Calculated properties

Within r²SCAN, the fcc Cu Σ3(112)[1-10] symmetric tilt GB with P solute (replacing Cu, 3.19 solute atoms per nm²) is found to have a minimum P-Cu distance of 2.37 Å, a phosphorus solute charge by Bader partitioning of -0.59 e and an additional expansion perpendicular to the boundary plane vs. the clean boundary of 0.11 Å.